Simulation summary

At the r2SCAN on HSE06 geometries level, the Mg_Ga-H_i associate in ZB gallium(III) arsenide (charge -1, spin 1/2, about Cs symmetry, nucleus: As with 3 Ga at 2.41 to 2.42 Å, 1 H at 2.55 Å and 1 Mg at 2.55 Å, 2.55 Å from the atom with the most spin) (remark: this charge is never the stable one; not fully relaxed) shows a quadrupole coupling eQVzz/h of ⁷⁵As of -99.7 MHz and a net spin on the atom (in its Voronoi cell) of 0.016 electrons. At the PBEsol on HSE06 geometries level, the As_N-P_N associate in wurtzite gallium(III) nitride in P63mc, #186 (charge +1, spin 1/2, about C1 symmetry, nucleus: As with 4 Ga at 2.29 to 2.35 Å, part of the defect and with the most spin) shows a quadrupole coupling eQVzz/h of ⁷⁵As of 140 MHz and a net spin on the atom (in its Voronoi cell) of 0.258 electrons.